## wurtzite AlN, C–O complex (C_N–O_N), charge -1, spin 1/2, about Cs symmetry, nucleus: Al with 4 N at 1.89 to 1.93 Å, 2.94 Å from the atom with the most spin
HSE06 results
remark: this charge is never the stable one; the isotropic part lacks core polarization
aluminum-27 A-tensor principal value closest to zero: -3.54 MHz
intermediate-magnitude principal value of the ²⁷Al hyperfine tensor: -12.9 MHz
largest-magnitude principal component of A(²⁷Al): -13.1 MHz

## α-Al2O3, substitutional Rh on the Al site (Rh_Al), charge +1, spin 1/2, about C1 symmetry, nucleus: Al with 6 O at 1.83 to 2.01 Å, 2.84 Å from the atom with the most spin
HSE06 results
remark: the isotropic part lacks core polarization
aluminum-27 A-tensor principal value closest to zero: 4.42 MHz
intermediate-magnitude principal value of the ²⁷Al hyperfine tensor: 4.53 MHz
largest-magnitude principal component of A(²⁷Al): 7.60 MHz